When hexagonal cadmium sulphide (ε_biax = +1.5% in the (0001) plane) is calculated with M06, the calculated band gap is 2.6 eV. Experiment gives unstrained CdS (P63mc) a band gap of 2.4 eV (295 K). We ran r2SCAN on W (space group Pm-3n) (+0.5% uniaxial strain along [110]) and found that its min. optical phonon freq. at Γ (imag. as negative) is 99.72 cm-1. When LaRh2Si2N (space group I4/mmm) (+4.5% biaxial strain in the (100) plane, other dimensions held) is calculated with r2SCAN+SOC, the N(E) within ~0.2 eV of E_F is 0.375 states/eV per atom, the E(ε) − E(0) is 75.00 meV/atom and the mean biaxial stress (tension positive) is 15.13 GPa. We ran MS2 on Na4SSe (space group P4/mmm) and found that its volume per atom is 24 A^3/atom. We ran r2SCANh+SOC on Ra2LaBiO6 (space group C2/m) and found that its calculated band gap is 3.3 eV. When YPd4Ag (space group F-43m) is calculated with r2SCAN, the N(E) within ~0.2 eV of E_F is 0.759 states/eV per atom, the isotropically averaged Drude plasma energy is 4.480 eV and the directionally averaged resistivity–mean free path product is 11.78 10⁻¹⁶ Ω m². When Cd2Sn2AsBiSb2 (space group C2) is calculated with LDA (remark: without LO-TO splitting), the ω_max(Γ) is 208 cm-1. When Ti2MnVPt4 (space group Cmmm) is calculated with HSE06, the total magnetic moment per atom is 0.9 μB per atom.